DFT results

Q: What does r2SCAN give for Ti₃FeCoIr in No. 139 (remark: doubtful: the reference from which the result counts may be unsound)?
A: The energy relative to the composition-weighted average of Ti₃FeIr₂ and Ti₃FeCo₂ in their P4/mmm forms is -60.08 meV per atom.